compound, space group, theory, remark, directionally averaged hole effective mass (harmonic mean) [m_e]
BeHgZn2S4, R3m, r2SCAN, -, 0.535
Ba2CaSnSe4, P2/m, GAM, doubtful, 0.603